DFT results

Calculations on ScAuGe in P6₃mc (biaxially strained by +2% in the (112̄0) plane) with SCAN (remark: doubtful: the average over energy may be far from the value at the Fermi level itself, and can even change the other way) yield a density of states within about 0.2 eV of the Fermi energy of 0.359 states/eV per atom.

Calculations on AgSn in P4/mmm with PBEsol yield a density of states within about 0.2 eV of the Fermi energy of 0.367 states/eV per atom and an avg. Fermi velocity v_F of 11.89 10⁵ m/s.

With rev-vdW-DF2, we obtain for Hf2SSe2Te in P3m1 (at 1.5 GPa) a density of states within about 0.2 eV of the Fermi energy of 0.173 states/eV per atom.

With PBEsol, we obtain for rock-salt holmium antimonide (lattice parameters set to HoBi values) a density of states within about 0.2 eV of the Fermi energy of 8.937 states/eV per atom, an avg. Fermi velocity v_F of 0.322 10⁵ m/s, a near-E_F spin polarization of -96.34 % and a largest atomic spin magnetic moment of 3.587 Bohr magnetons. In the lab, unstrained HoSb (Fm-3m) shows an ordered moment of 9.3 μB (for Ho).

Calculations on HfTiSi₄ in Amm2 (+1.2% strain applied along the [100] axis) with LDA yield a density of states within about 0.2 eV of the Fermi energy of 0.234 states/eV per atom.

With BLYP, we obtain for ZrNb₂N₃ in Immm (biaxially strained by -1.2% in the (100) plane) a density of states within about 0.2 eV of the Fermi energy of 0.396 states/eV per atom, a total energy per atom referenced to zero strain of 5.545 meV per atom and a mean in-plane stress σ_∥ (positive = tensile) of -6.088 GPa.

Calculations on Cu₄CoNiSn₂ in Amm2 with PBE yield a density of states within about 0.2 eV of the Fermi energy of 0.574 states/eV per atom.

Calculations on beta-PdCu (pressurized to 6 GPa) with PBEsol (remark: doubtful) yield a density of states within about 0.2 eV of the Fermi energy of 0.674 states/eV per atom.

With PBEsol, we obtain for TaTiSi₂ in Cmmm (biaxially strained by -3% in the (001) plane) a density of states within about 0.2 eV of the Fermi energy of 0.533 states/eV per atom, a total energy per atom referenced to zero strain of 17.76 meV per atom and a mean in-plane stress σ_∥ (positive = tensile) of -6.446 GPa.

With LAK, we obtain for rock-salt germanium carbide in Fm3̄m (biaxially strained by -3% in the (001) plane) a density of states within about 0.2 eV of the Fermi energy of 0.348 states/eV per atom, an avg. Fermi velocity v_F of 6.615 10⁵ m/s, a total energy per atom referenced to zero strain of 20.97 meV per atom and a mean in-plane stress σ_∥ (positive = tensile) of -11.31 GPa.

Calculations on V₂NbN₃ in P6̄m2 (lattice parameters set to Ta₂NbN₃ values) with LDA (remark: doubtful) yield a density of states within about 0.2 eV of the Fermi energy of 0.181 states/eV per atom.

Calculations on WMoN₂ in P6₃/mmc (biaxially strained by +3% in the (0001) plane) with r2SCAN yield a density of states within about 0.2 eV of the Fermi energy of 0.365 states/eV per atom and a mean in-plane stress σ_∥ (positive = tensile) of 20.03 GPa.

Calculations on Ta₅Mo₃ in R32 with r2SCAN yield a density of states within about 0.2 eV of the Fermi energy of 0.949 states/eV per atom.

With PBEsol, we obtain for TiSeTe in R3m (on the lattice of MoSeTe) a density of states within about 0.2 eV of the Fermi energy of 0.815 states/eV per atom and an avg. Fermi velocity v_F of 2.751 10⁵ m/s.

With PBE, we obtain for IrAuZn₂Ge₂ in R3m a density of states within about 0.2 eV of the Fermi energy of 0.402 states/eV per atom.

With r2SCAN, we obtain for Ta₄WC₅ in R3̄m (biaxially strained by +0.75% in the (0001) plane) a density of states within about 0.2 eV of the Fermi energy of 0.336 states/eV per atom, a total energy per atom referenced to zero strain of 2.223 meV per atom and a mean in-plane stress σ_∥ (positive = tensile) of 4.539 GPa.